First-principles data

monoclinic zirconium tantalum selenide (ZrTa2Se6) (#12) | r2SCAN+rVV10 | bulk modulus: 41 GPa
tetragonal CrAlGeO6 (#102) | r2SCAN+U | bulk modulus: 240 GPa
hexagonal hafnium nickel silicide (Hf2Ni3Si) (#194) | r²SCAN | bulk modulus: 192 GPa
Fe3NiSi (P213) | r²SCAN | bulk modulus: 186 GPa